WNbS2Se2 (P-6m2, #187) | GFN1-xTB (tight binding) | frequency of the lowest Γ-point optical mode (negative values denote imaginary frequencies) 15.45 cm^-1
ZnHgTe2 (P3m1, #156) | Stillinger-Weber (force field) | cell volume per atom 31 A^3/atom
C5Si3 (Pm) | vdW-DF2 (remark: doubtful: it includes the strain energy of another functional's geometry) | formation energy per atom 0.1 eV atom⁻¹
Lu2Cu2S2TeSe (Cm) | HSE06 | crystal density 6.784 g cm⁻³ | mean distance to the closest neighbouring atom 2.490 angstrom | cell length a 14.51 angstrom | unit-cell parameter b 3.946 angstrom | unit-cell parameter c 7.003 angstrom | angle β between the conventional lattice vectors a and c 114.1 °
Sc3As2S (Immm, #71), at a pressure of 20 GPa | LDA (remark: without LO-TO splitting) | highest-frequency Γ mode without LO–TO splitting 400 cm^-1
ScSbO4 (Cmmm, #65), uniaxially strained by +0.8% along [010] | HSE06 | calculated band gap 3.4 eV
Zn2Ge2P3Sb (C2, #5), fixed Zn2Ge2P3As cell | PBEsol (remark: doubtful) | εs 16
Ca2AuZn6 (P-3m1, #164) | HSE06 (remark: doubtful) | DOS within ~0.2 eV of EF 0.353 states/eV per atom